Simulation summary

Q: What does DFT (PBEsol) give for Pb3MgSnS5 (space group R3m) (remark: without LO-TO splitting)?
A: The maximum zone-center phonon frequency (no LO-TO splitting) is 275 cm-1.

Q: What does HSE06 hybrid DFT give for Hf3N (space group P6322) (remark: without LO-TO splitting)?
A: The maximum zone-center phonon frequency (no LO-TO splitting) is 536 cm-1.

Task: estimate the r2SCAN meta-GGA result for SrCu2O2 (space group I41/amd) (-2% uniaxial strain along [001]) (remark: without LO-TO splitting).
Answer: maximum zone-center phonon frequency (no LO-TO splitting) 631 cm-1

Q: What does HSE06 hybrid DFT give for Hf2NbSb (space group P4/mmm) (remark: without LO-TO splitting)?
A: The maximum zone-center phonon frequency (no LO-TO splitting) is 207 cm-1.